[HSE06 hybrid DFT] CoPdNi₂N (#123) (remark: without LO-TO splitting): highest-frequency Γ mode without LO–TO splitting = 640 cm^-1